Simulation summary

According to HSE06, Sc$_{5}$Co$_{4}$Pt [P4/mmm] has a computed band gap of 0.00 eV.
At the CAM-B3LYP level, Cd$_{3}$Hg$_{3}$Se$_{2}$Te$_{4}$ [Cm] shows a computed band gap of 2.98 eV.
At the HSE06 level, ZrAuZn4 [P6/mmm] (+1.6% biaxial strain in the (11-20) plane, other dimensions held) shows a computed band gap of 0.00 eV.
At the GGA-PBEsol level, TiAuAl [F$\bar{4}$3m] shows a computed band gap of 0.72 eV.
According to rVV10, Zr$_{2}$SiAsTe$_{2}$ [P$\bar{4}$m2] (ε$_{biax}$ = +1.5% in the (001) plane) has a computed band gap of 0.00 eV.
At the DD-r2SCANH level, CuPbAsO$_{4}$ [P$\bar{1}$] shows a computed band gap of 4.09 eV.
At the PBE0-1/3 level, LiScI4 [P2/m] shows a computed band gap of 3.89 eV.
At the HISS level, NiAuIn$_{2}$ [R3m] (in the unit cell of NiAuAg$_{2}$) shows a computed band gap of 0.00 eV.
According to RS-DDH, RbSnInF$_{6}$ [P1] has a computed band gap of 6.95 eV.
At the r2SCAN+D3(BJ) level, K2PbSeTe [P21/m] shows a computed band gap of 1.33 eV.
At the r²SCAN level, NbMo2VSi4 [Pmm2] shows a computed band gap of 0.00 eV.
At the HSEsol level, MnAlSn [Pnma] shows a computed band gap of 1.80 eV.
At the HSE12 level, ZnCd2Al3Bi3Se3 [Cm] shows a computed band gap of 0.55 eV.
According to HSE06, CoPdNi2 [P4/mmm] (remark: doubtful: it relaxed to a cell whose proportions differ from the given one's by over 8%) has a computed band gap of 0.00 eV.
According to MGGAC, Ag$_{2}$ZrCl$_{6}$ [R$\bar{3}$] has a computed band gap of 3.06 eV.
At the r2SCANh level, AuCuIn$_{2}$O$_{4}$ [P$\bar{6}$m2] (4 GPa) shows a computed band gap of 1.30 eV.
According to TASK, CdPbAs$_{2}$ [P$\bar{4}$m2] (in the unit cell of CdSnAs$_{2}$) has a computed band gap of 0.00 eV.
At the r2SCAN+D3(BJ) level, Cu$_{2}$ZnSiO$_{4}$ [I$\bar{4}$] shows a computed band gap of 0.00 eV.
At the r²SCAN level, AuGe$_{2}$ [C2/c] shows a computed band gap of 0.00 eV.
At the HSE06 level, orthorhombic MgSiN$_{2}$ ((001) in-plane biaxial strain of +1.6%, no out-of-plane cell relaxation) shows a computed band gap of 5.19 eV. Experimentally, unstrained MgSiN2 (Pna21) has a band gap of 5.6 eV (X-ray emission and absorption).
According to rSCAN, CaIr$_{2}$SiP [I4mm] (in the unit cell of CaCo$_{2}$SiP) has a computed band gap of 0.00 eV.
According to HSE06, ordered Ga$_{0.8}$Al$_{0.2}$Sb$_{0.8}$As$_{0.2}$ [I$\bar{4}$m2] has a computed band gap of 0.87 eV.
At the HSE06 level, BaIrNiAu [R3m] (in the unit cell of BaIrNiCu) shows a computed band gap of 0.00 eV.
At the HSE06 level, Cu2Ag3 [C2/m] (remark: doubtful: it relaxed to a cell whose proportions differ from the given one's by over 8%) shows a computed band gap of 0.00 eV.
According to DD-PBE0, K$_{2}$YO$_{6}$I [Fm$\bar{3}$m] has a computed band gap of 5.65 eV.
According to HSE06, PbTi$_{2}$SnO$_{6}$ [Amm2] ((001) in-plane biaxial strain of +3.6%, no out-of-plane cell relaxation) has a computed band gap of 2.57 eV.
According to HSE06, Cu3Ni [I4/mmm] has a computed band gap of 0.00 eV. As measured, Cu0.75Ni0.25 (alloy, Fm-3m) has a band gap of 0 eV (metallic, no gap).
According to r2SCAN+D3(BJ), LuGaTe$_{3}$ [Cmc2$_{1}$] has a computed band gap of 0.65 eV.
According to HSE06, Y$_{3}$N$_{2}$ [C2/m] has a computed band gap of 0.00 eV.
At the HSE06 level, Hg$_{2}$SiS$_{4}$ [I$\bar{4}$] shows a computed band gap of 2.19 eV.
According to GGA-PBEsol, ordered Pt$_{3}$Si$_{0.5}$Ge$_{1.5}$ [C2/m] (+0.8% [100] uniaxial strain) has a computed band gap of 0.00 eV.
According to r2SCANh, SrB2C2 [I4/mcm] has a computed band gap of 0.97 eV.